Formula & Space group & System & Functional & Result \\
\hline
CdAg2SiSe4 & No. 121 & - & r2SCAN+rVV10 & electron effective mass 0.13 m_e \\
NpEu2SrO6 & No. 12 & 237Np Mössbauer spectrum & DFT (r2SCAN) & isomer shift against NpAl2 (Np) -40 mm/s \\